Calculated properties

Compound & System & Theory & Remark & Calculated E$_{gap}$ (thin slab, incl. surface states, before reaction) [eV] & Highest occupied level of the slab relative to the vacuum level before reaction [eV] & Slab conduction band minimum (CBM) including surface states, relative to vacuum, before reaction [eV] & Calculated thin-slab band gap including surface states with the products adsorbed [eV] \\
\hline
hydrogen-terminated silicon (110) with one Si-H bond per top-layer atom & etch step (*Si)(*SiH)Si(OH)2 + H2O(g) → (*SiH)Si(OH)3 + *SiH (H2O breaking the Si-Si back bond; once the site has reacted with 1 H2O), 1.25 nm² supercell & HSE06-D3(BJ)//r2SCAN+rVV10 & its k-points omit Γ, so the gap may be too wide & 2.48 & -5.43 & -2.95 & 2.54 \\